crystal & case & theory & result \\
\hline
gas-phase MoI4 + N2H4 → Mo(NH2)2I4 oxidative addition transition state & triplet channel, reaction step 1 of 2 & ωB97X-D3(BJ) & interatomic distance for the N–N bond that undergoes cleavage 1.44 angstrom; Mayer bond order of the N-N bond cleaved in the reaction 0.98; r(Mo–N) for the shorter of the bonds formed in the reaction 2.22 angstrom; molybdenum–nitrogen Mayer bond order for the shorter bond formed during the reaction 0.41; Mo-N distance, longer of the reaction's new bonds 2.60 angstrom; Mo-N Mayer index, longer of the reaction's new bonds 0.17 \\
gas-phase oxidative addition Cu(hfac) + N2H4 → Cu(hfac)(NH2)2 & hfac: hexafluoroacetylacetonate & ωB97X-D3(BJ) & product N-N distance (bond broken in the reaction) 2.51 angstrom; N–N Mayer bond order in the product (cleaved bond) 0.15; copper–nitrogen separation, shorter new bond in the product 1.82 angstrom; product Cu-N Mayer bond order, shorter of the new bonds 0.97; d(Cu-N), longer new bond, product 1.83 angstrom; Mayer bond order between Cu and N for the longer new bond in the product 0.97 \\